First-principles data

When a hafnium-for-aluminum substitution adjacent to a germanium-for-aluminum substitution in α-Al<sub>2</sub>O<sub>3</sub> (space group No. 167) (charge -2, atom: Hf with 6 O at 1.98 to 2.21 Å, part of the defect) is calculated with HSE06 ΔSCF on r2SCAN geometries (remark: such values missed their lab check, which had only other elements; the frozen core may make Hf's shifts 10 to 20% too large; less sure, as charge may have moved towards the hole), the Hf 4f binding energy minus that of hafnium substituting for aluminum in charge state +1 is -2.87 eV. When a rhodium-for-magnesium substitution in MgO (space group No. 225) (charge 0, spin 1/2, about D4h symmetry, nucleus: Rh with 6 O at 2.12 to 2.28 Å, part of the defect and with the most spin) is calculated with PBEsol on HSE06 geometries (remark: transition-metal guests' couplings missed their lab check; the orbital term is left out, and may be large), the Fermi contact hyperfine coupling of ¹⁰³Rh is 24.7 MHz and the anisotropic ¹⁰³Rh hyperfine constant b (A∥ = a + 2b) is -25.1 MHz. When an iodine-for-arsenic substitution in Al<sub>8</sub>SbAs<sub>7</sub> (space group No. 216) (ordered compound, not a random alloy, Wyckoff site 4b, 4 × Al at d<sub>avg</sub> = 2.48 Å) is calculated with DD-RSH-CAM (remark: a less sure level; may be too deep; a charge may not be stable), the ε(+2/+1) − E<sub>v</sub> is 1.35 eV, the E<sub>c</sub> − ε(+2/+1) is 0.43 eV, the ε(+1/0) − E<sub>v</sub> is 1.52 eV and the E<sub>c</sub> − ε(+1/0) is 0.26 eV. When a vacancy on the silicon sublattice adjacent to a phosphorus-for-silicon substitution in zinc-blende SiC (3C polytype, charge -1, spin 1, about Cs symmetry, nucleus: Si with 4 C at 1.83 to 1.91 Å, 3.66 Å from the atom with the most spin, mean of 2 alike) is calculated with DD-PBE0 on HSE06 geometries, the local spin population from Voronoi analysis is 0.010 electrons. We ran DFT-HSE06 on an antimony-for-hafnium substitution in HfZrO<sub>4</sub> (space group No. 7) (M<sub>tot</sub> = 1 μ_B at q = -2, M<sub>tot</sub> = 0 μ_B at q = -3, metastable state at q = -2) (remark: one charge is never the lowest (negative U); the same atoms are lower as another defect) and found that its ε(-2/-3) − E<sub>v</sub> is 4.45 eV and its E<sub>c</sub> − ε(-2/-3) is 1.17 eV. When the aqueous oxidation of the Si-Sb bond of SiF3-SbH2 (a cluster model of antimony-doped silicon) by H2O2 (stepwise oxidation mechanism, 3 additional explicit waters, etchant concentration 1 mol/L) is calculated with B3LYP-D4/C-PCM (remark: this method missed its lab check), the Gibbs free energy rise ΔG (25 °C, between the two barrier-defining points of ωB97M-V) is 40.3 kJ mol⁻¹. When the surface reaction H<sub>2</sub>O(ads) + I(ads) → HI(ads) + OH(ads) on Si/Ti-terminated Ti<sub>5</sub>Si<sub>3</sub>(0001) is calculated with r2SCAN+rVV10//rev-vdW-DF2 (remark: not checked against measurements; run without spin, with rev-vdW-DF2's change with spin added; the program warned about an electronic state), the Δ<sub>r</sub>E for separately adsorbed species is 0.76 eV. We ran ωB97M-V/SMD//B3LYP-D4 on the Si–O bond-breaking reaction of the HF<sub>2</sub>⁻ anion with the hafnium silicate cluster SiF<sub>3</sub>-OHf(OH)<sub>3</sub> in water (associative pathway, 3 additional explicit waters, etchant concentration 1 mol/L) (remark: this method missed its lab check; the metal has fewer neighbors than in many solids, so may react far more easily than its film; the metal may hold too few waters; forms with a further bridge, which can be much lower, were left out) and found that its gas-phase electronic contribution to the activation free energy at 25 °C is 18.5 kJ mol⁻¹, its implicit solvation contribution to the free energy barrier at 25 °C is 51.3 kJ mol⁻¹, its ZPE contribution to ΔG‡ at 25 °C is -8.0 kJ mol⁻¹, its ΔH‡_thermal (25 °C, excl. ZPE) is 2.6 kJ mol⁻¹ and its entropic component of the activation free energy (−TΔS, 25 °C) is -8.6 kJ mol⁻¹. We ran G0W0@ωB97X-D3(BJ)//ωB97X-D3(BJ) on gaseous PH2Cl (name: chlorophosphine) and found that its electron binding energy of occupied level 1, numbered downward from the highest with degenerate levels taken together is 10.3 eV, its electron binding energy of occupied level 2, numbered downward from the highest with degenerate levels taken together is 11.8 eV, its electron binding energy of occupied level 3, numbered downward from the highest with degenerate levels taken together is 12.8 eV, its electron binding energy of occupied level 4, numbered downward from the highest with degenerate levels taken together is 14.5 eV and its electron binding energy of occupied level 5, numbered downward from the highest with degenerate levels taken together is 14.8 eV. When a Cl atom (in Cl2Si; bonded to Si; one of 2 alike) of reacted SiH2Cl2 (split into Cl2Si (on Pt) and 2 × H (on Pt)) on bare (111)-oriented platinum surface (surface coverage 0.94 nm⁻²) is calculated with r2SCAN ΔSCF on r2SCAN+rVV10 geometries (remark: its lab check passed, but had no case like this; other products may be lower), the Cl 2p3/2 BE (vs. E<sub>F</sub>, one-point calibration to experiment) is 198.73 eV. When non-polar orthorhombic (Pbcn) HfO2 with Tm on 6.25% of the cation sites and compensating vacancies on 1.56% of the O sites (stress-free, one quasi-random Hf30Tm2O63 cell) is calculated with DFT-r2SCAN (remark: not checked against measurements), the energy referenced to the polar Pca21 structure is 50.2 meV per formula unit. We ran ωB97M-V/SMD//B3LYP-D4 with no outer waters on the aqueous species Hf(C<sub>10</sub>H<sub>14</sub>N<sub>2</sub>O<sub>8</sub>)(H<sub>2</sub>O)<sub>2</sub>²⁺ (square antiprismatic, singlet, ligand bound by 2 amine N and 4 carboxyl O, protonated at carboxyl O ×2; ligand, in any protonation state: ethylenediaminetetraacetate) and found that its smallest Wiberg index between hafnium and a coordinated carboxyl oxygen is 0.38, its highest Hf–O(carboxyl) Wiberg bond order is 0.61, its minimum Wiberg bond index between Hf and the ligand's amino N is 0.33, its largest Hf–N(amine) Wiberg bond index of the ligand is 0.34, its minimum Hf–water Wiberg bond order is 0.37 and its largest Wiberg index between hafnium and any aqua ligand is 0.40. We ran optB88-vdW//rev-vdW-DF2 on SiH<sub>2</sub>Br(a) → SiH<sub>2</sub>(a) + Br(a) on the Si-terminated (110) face of Mo<sub>5</sub>Si<sub>3</sub> (remark: the same calculation in rev-vdW-DF2 missed its lab check) and found that its transition-state energy relative to the adsorbed reactant is 0.76 eV. When interstitial hydrogen close to the interface between pseudomorphic Al<sub>0.25</sub>Ga<sub>0.75</sub>As and GaAs(001) (z = 0.1 Å into GaAs from interface 1, at charge +1 1 As and 1 Ga neighbours, at charge -1 1 Ga neighbours) is calculated with DFT-HSE06 (remark: one site in one model; a metastable level; this method missed its lab check), the 0/-1 CTL relative to the Al<sub>0.25</sub>Ga<sub>0.75</sub>As VBM is 0.52 eV and the trap depth below the Al<sub>0.25</sub>Ga<sub>0.75</sub>As conduction band edge, 0/-1 transition is 1.06 eV. We ran DFT-PBEsol on Al diffusion along the Σ7 (111) twist grain boundary in fcc Cu (remark: the same calculation in r2SCAN missed its lab check) and found that its Al_Cu–V_Cu pair migration barrier along [3-2-1] is 0.97 eV and its Al_Cu–V_Cu pair migration barrier along [14-5] is 0.99 eV. We ran optB86b-vdW on r2SCAN geometries on vacancy-mediated migration of molybdenum in IrO<sub>2</sub> (space group No. 136) (Ir-substitutional, in a pair with V_Ir, rich limits at Δμ<sub>i</sub> = 0 or zero vacancy formation energy, whichever is reached first, without other compounds) (remark: the same calculation in r2SCAN missed its lab check; a lower path may be missing; diffusion in real samples may be far faster) and found that its Ir-rich activation energy for diffusion via equilibrium vacancies is 6.76 eV and its O-rich activation energy for diffusion via equilibrium vacancies is 3.92 eV.